First-principles data

(2×1) Si₀.₅Ge₀.₅(100) with one hydrogen atom chemisorbed on each atom of the surface dimers, etch step (*Ge)2(*SiH)Ge(OH) + H2O(g) + H2O(g) → (*Ge)(*SiH)Ge(OH)2 + *GeH + H2O(g) (H2O breaking the Ge-Ge back bond, with a second H2O as the proton's relay), 1.22 nm² slab model by HSE06-D3(BJ)//r2SCAN+rVV10 with a ωB97M-V cluster correction (remark: r2SCAN+rVV10 missed its lab check on barriers; one random arrangement of the alloy) -> intrinsic activation barrier (referenced to the adsorbed reactants) 2.16 eV, transition-state energy minus the sum of the isolated reactant energies 1.23 eV, backward activation energy E_a,b (adsorbed products as reference) 1.32 eV
Ge_Mo substitutional defect in amorphous MoN, mean of the per-site values by r2SCAN meta-GGA (remark: not checked against measurements; a learned potential made the glass; sites were chosen for an easy hop of the host's atom) -> attractive interaction energy with a neighbouring Mo vacancy (negative if repulsive) 0.46 eV
wurtzite BeO (P63mc), interstitial N, charge -1, no free-carrier scattering, 1e20 defects/cm³ by PBEsol (partly with r2SCAN force constants) + T-matrix and Boltzmann transport (remark: the same calculation in r2SCAN missed its lab check on dopants that give free carriers; the defect's scattering is probably a little low) -> lattice thermal conductivity perpendicular to the c axis at 300 K 165 W/mK, κ_L ∥ c at 300 K 162 W/mK
amorphous In-Ga-Zn-O (In:Ga:Zn = 3:2:1), 13 O atoms (those within 4 Å of the defect) at an O vacancy holding one H (charge +1; as H on metal; the missing O was bonded to 2 In, 1 Ga and 1 Zn; nearest metals Ga at 1.9 Å, Zn at 2.1 Å, In at 2.3 Å, In at 2.7 Å and In at 3.2 Å) by r2SCAN meta-GGA (remark: not checked against measurements; a learned potential made the glass; without the cell's charged background, about 0.2 eV higher per unit of positive charge) -> average initial-state O 1s BE shift vs. the same atoms in the defect-free cell 0.13 eV
the reaction RhCl(CO)2* → RhCl(CO)* + CO* on Rh(211) precovered with 5.6 Al per nm², 1.07 nm² cell by rev-vdW-DF2 (remark: this method missed its lab check on clean surfaces' barriers) -> transition-state energy relative to the gas-phase reactant -4.25 eV, coverage-induced shift of the transition-state energy from its clean-surface value, both relative to the gas phase 0.09 eV
amorphous In-Ga-Zn oxide (In:Ga:Zn = 2:1:1), O atom (bonded to 1 In, 2 Ga and 1 Zn; to 1 In, 1 Ga and 1 Zn without the defect; 1.77 Å from the defect) at an O vacancy (charge +2; the missing O was bonded to 1 In and 2 Ga; nearest metals Ga at 1.7 Å, Ga at 2.2 Å, In at 2.3 Å, Zn at 3.1 Å and In at 3.3 Å) by HSE06 on r2SCAN geometries (remark: such values missed their lab check; a learned potential made the glass; includes a lasting rearrangement of the glass) -> NQCC C_Q for ¹⁷O 5.63 MHz
amorphous In-Zn-O with In:Zn = 1:1, O atom (bonded to 3 In; 3.19 Å from the defect) at interstitial H (charge -1; as a hydroxyl; nearest metals Zn at 2.3 Å, Zn at 2.5 Å, In at 2.8 Å, Zn at 3.3 Å and In at 3.3 Å) by r2SCAN meta-GGA (remark: not checked against measurements; a learned potential made the glass; it may ionize in a larger cell; metals trap two of the electrons, and in HSE06 such forms are almost never as stable as charge +1; without the cell's charged background, about 0.2 eV higher per unit of positive charge; with the core hole its sign may differ) -> initial-state oxygen 1s core-electron binding energy minus its mean value in the film without defects -0.18 eV, initial-state O 1s core-level binding energy shift relative to the same atom in the defect-free structure -0.19 eV
the gas-phase ion-pair formation e⁻ + TiF2(NMe2) → TiF2⁻ + NMe2⁺ (rearranged) + e⁻ by ωB97M-V//ωB97X-D3(BJ) (remark: not checked against measurements) -> thermochemical onset at 0 K 8.27 eV
tetragonal Al₃Ru₂ (#139), Os₂Al₃ prototype, fully relaxed shear in the (001)[010] slip system by GGA-PBEsol (remark: the same calculation in r2SCAN missed its lab check) -> τ_ideal (true shear stress, first peak) 16.9 GPa
first transition state in the aqueous cleavage of the Si-C bond of Si(OH)2F-CH3 (a cluster model of a low-k organosilicate) by HF with H3O⁺, 3 further explicit waters, etchant at 1 mol/L, its parts already together, associative path; at this point: Si-F forms and H transfer by ωB97M-V/SMD//B3LYP-D4 -> Si-C Wiberg bond order (bond to the leaving group) 0.80, central Si atomic charge (IAO) 1.88 e, leaving C atom charge (IAO) -0.94 e, Wiberg index of the developing Si···F bond 0.19
bare Co(0001), ordered monolayer of the carboxylic acid C12H25NO2 (R-COOH → RCOO* + ½ H2, R = 11-aminoundecyl), 4.76 molecules per nm², 1 per cell by r2SCAN+rVV10 on rev-vdW-DF2 geometries (remark: this kind of calculation missed its lab check; such changes were mostly too negative) -> ΔΦ -2.54 eV
SiO2 on Si(001), Si atom (bonded to 3 O at 1.60 to 1.62 Å and 1 Sb at 2.63 Å; bonded to the added Sb; 0.1 Å into the Si from the interface) at a Si dangling bond (backed by three Si, a model of the Pb1 centre) with Sb in place of the Si (charge 0; 0.3 Å into the Si from the interface) in a stack by HSE06 ΔSCF (remark: atoms' shifts narrowly missed their lab check; one small model of the interface; the frozen core made Si's shifts 12% too large in test molecules) -> E_B(Si 2p, with defect) − E_B(Si 2p, same atom without defect) 0.00 eV
AlN with dual cation substitution by Be (12.5%) and Sn (12.5%) in the layered-hexagonal (h-BN-type) phase, layers held planar, zero external stress, random alloy modelled by one Al₃₆Be₆Sn₆N₄₈ SQS by DFT-LDA (remark: not checked against measurements) -> a-axis lattice parameter 3.270 Å, cell parameter c 4.302 Å
borosilicate glass with four B to 15 Si (modelled as Si30B8O72), reaction B-O + H2 → B-H + H-O of one molecule with one B-O bond, at one 1.37 Å bond picked for a low transition state, with the attacked B bonded to 3 O, and the leaving O to 1 B and 1 Si at an angle of 125° to the bond by rev-vdW-DF2 on r2SCAN+rVV10 geometries (remark: barely checked against measurements; the glass is a bond-switching model; probably about 0.2 eV too low, to judge by coupled cluster on molecules; the attacked bond doesn't fully break) -> transition-state energy relative to the gas-phase molecule and pristine glass 1.81 eV, transition-state energy above the molecule's lowest state beside the bond 1.88 eV
wurtzite ZnO (P63mc), P on O's site, net spin 0 μB at charge +7 and 1 μB at charge +6 by HISS (remark: it has rearranged away from the named sites; the same atoms are lower as another defect; an unsure charge correction; one vibration describes it poorly; such values missed their lab check) -> HR factor, q = +7, starting at the q = +6 geometry 76, energy of the effective phonon mode at charge +7, 1D configuration coordinate for the +7/+6 transition 18 meV, energy of the effective phonon mode at charge +6, 1D configuration coordinate for the +7/+6 transition 23 meV
MgAl2O4 spinel (Fd-3m), Bi on Mg's site, in the growth that favours it most, with chemical potentials relative to the elements of 0 eV for Bi and -3.96 eV for Mg by r2SCAN with HSE06 band edges (remark: an unsure finite-size correction; not checked against measurements) -> formation energy (charge +3, Fermi level at VBM) -3.24 eV
h-boron nitride, C–Be complex (CN–BeB), at the measured lattice, charge +1, spin 1/2, about Cs symmetry, nucleus: B with 3 N at 1.44 to 1.46 Å, 1.46 Å from the atom with the most spin, mean of 2 alike, the higher in isotropic coupling's size of 2 such by HSE06 hybrid DFT -> C_Q(¹¹B) 3.79 MHz, asymmetry parameter η 0.10, Voronoi spin population of the atom 0.002 electrons, s-projected spin magnetization within the atom's PAW sphere -0.003 electrons, atomic p spin population ρ_p (PAW sphere) -0.004 electrons
reaction AlH(CH3)2* → AlH(CH3)* + CH3* on Al-terminated RuAl(100) precovered with 1.9 chd per nm², 1.61 nm² cell, chd: 1,3-cyclohexadiene by r2SCAN+rVV10//rev-vdW-DF2 (remark: the same calculation in rev-vdW-DF2 missed its lab check on clean surfaces' barriers; the clean surface's cell may differ in width) -> coverage-induced shift of the transition-state energy from its clean-surface value, both relative to the gas phase 0.29 eV
silylated alpha-cristobalite SiO₂ (101) surface, 2.4 O-SiMe3 and 2.4 OH per square nanometer, etch step (*O)Si(CH3)3 + HF(g) + MeOH(g) → (*O)SiF(CH3)2 + CH3OH(g) + CH4(g) (HF replacing CH3, with MeOH as the proton's relay), A = 1.63 nm² per surface cell by r2SCAN+rVV10 -> zero-point energy correction to the activation barrier, relative to the adsorbed state -0.08 eV, zero-point vibrational energy correction to the TS energy, with separated reactants as the zero of energy 0.01 eV, zero-point energy correction to the co-adsorption energy of the reactant pair before reaction 0.09 eV, change in zero-point energy from the separated reactants to the separated products 0.03 eV
second transition state in the aqueous oxidation of the Ge-Ge bond of Ge(OGeH3)3-GeH3 (a cluster model of germanium under its native oxide) by HO2⁻, 3 further explicit waters, etchant at 1 mol/L, multistep oxidation; at this point: Ge-O forms, Ge-Ge breaks and O-O breaks by B3LYP-D4/C-PCM -> Ge–Ge(leaving group) distance 2.599 Å, absolute value of the imaginary frequency 495 cm⁻¹
Ti_Nb substitutional defect in amorphous Ni₆₀Nb₄₀, mean of the per-site values by RPBE on r2SCAN geometries (remark: not checked against measurements; a learned potential made the glass; only 2 sites gave a value) -> substitution energy relative to bulk Ti and bulk Nb -0.35 eV
H-terminated 4H-SiC(0001), reaction SiH2(g) + H* → SiH3* (insertion in a surface bond) at a surface Si atom, lateral cell area of 0.98 nm² by rev-vdW-DF2//r2SCAN+rVV10 (remark: not checked against measurements; a structure isn't fully relaxed) -> ΔE_rxn from the separated reactants to the product, at the most favourable site found -2.43 eV
the reaction HCOOH* → CHOH* + O* on Ru(10-15) precovered with 5.9 C2H5 per nm², 1.35 nm² cell by harmonic transition-state theory on RPBE//rev-vdW-DF2 (remark: the layer rearranges into a higher form than its reference, and a lower one may exist; the layer has a lower arrangement that the search missed; the search may have missed a lower arrangement of the layer; the reactant is unbound in this method, so this means little) -> lg(k_fwd/s⁻¹) at 200 °C -0.2, lg(k_fwd/s⁻¹) at 300 °C 2.0, lg(k_fwd/s⁻¹) at 400 °C 3.6
pristine W(110), surface W atom (bonded to 10 W, and to Si and I of the adsorbate; 0.1 Å above the adsorbate-free surface's top heavy atom; one of 2 alike) beside reacted SiI4 (split into Si (on W) and 4 × I (on W)), coverage 0.88 × 10¹⁴ cm⁻² by RPBE ΔSCF on r2SCAN+rVV10 geometries (remark: its lab check passed, but had no case like this; other products may be lower) -> W 4f7/2 core-level binding energy (CLBE, Fermi-level reference, aligned to one measured peak) 31.21 eV, W 4f7/2 binding energy shift relative to the substrate peak -0.18 eV
hydroxylated m-ZrO₂(1̄11) slab with 4.5 bridge-bonded OH per nm² of surface, N atom (bonded to 2 C and Ti; one of 2 alike) of intact adsorbed Ti(NMe2)4, coverage 0.75 × 10¹⁴ cm⁻² by r2SCAN ΔSCF on r2SCAN+rVV10 geometries (remark: its lab check passed, but had no case like this; a bond of the surface opens) -> N 1s core-level binding energy (CLBE, from the surface's pre-adsorption vacuum level, aligned to one measured peak) 402.47 eV
tetragonal rutile tin(IV) oxide, vacancy–Ga complex (VO–GaSn), charge +2, spin 1/2, about Cs symmetry, nucleus: Sn with 6 O at 2.05 to 2.11 Å, 4.7 Å from the atom with the most spin, mean of 2 alike by DD-PBE0 on HSE06 geometries (remark: the isotropic part lacks core polarization) -> ¹¹⁹Sn isotropic hyperfine parameter 19.3 MHz, ¹¹⁹Sn dipolar hyperfine coupling T (A∥ = a_iso + 2T) -1.45 MHz
amorphous In-Ga-Zn-O (In:Ga:Zn = 1:2:1), O atom (bonded to 3 Ga and 1 Zn at 1.85 to 2.14 Å), melt-quench model no. 7, without defects by r2SCAN meta-GGA (remark: such values missed their lab check; a learned potential made the glass) -> NQCC C_Q for ¹⁷O -2.32 MHz, electric field gradient asymmetry parameter 0.59
wurtzite gallium mononitride, Be–Zn complex (Beᵢ–Zn_Ga), charge +1, Cs symmetry, local vibrational mode: the highest of 7 by HSE06 at r2SCAN's lattice -> harmonic vibrational wavenumber 896 cm⁻¹
gaseous AsCl3, name: arsenic trichloride by binary-encounter-Bethe (BEB) theory on G0W0 levels//ωB97X-D3(BJ) (remark: not checked against measurements) -> total EI cross section (100 eV) 13.1 Å², total EI cross section (200 eV) 9.95 Å², total EI cross section (500 eV) 5.62 Å², total EI cross section (1000 eV) 3.35 Å²
amorphous In-Zn-O with In:Zn = 1:5, Zn atom (neighbours O at 1.89, 1.95, 1.96 and 2.06 Å; nearest metal Zn at 2.74 Å), melt-quench model no. 3, without defects by r2SCAN ΔSCF (remark: not checked against measurements; a learned potential made the glass) -> core-electron binding energy shift ΔCEBE of Zn 2p from the Zn mean in the defect-free film -0.12 eV
isolated Sn adatom on Hf(0001) by transition-state theory on PBEsol (remark: the same calculation in r2SCAN+rVV10 missed its lab check on barriers; only a scale, as the barrier is under 3 kT) -> Γ_hop per path in the easiest direction at 400 °C 9.7e+10 s⁻¹
Al(CH₃)₃/Al-terminated Al₃Ta(110) with an Cl precoverage of 8.6 nm⁻², lateral cell area: 1.4 nm² by r2SCAN+rVV10//rev-vdW-DF2 (remark: the same calculation in rev-vdW-DF2 missed its lab check on clean surfaces; the surface itself rearranges; the layer rearranges into a lower form than its reference; an adsorbed state may be short-lived; the layer has a lower arrangement that the search missed; may include a further rebuilding of the surface; it binds differently on the clean surface) -> ΔΔE_ads vs. clean surface (positive = weaker binding) 0.82 eV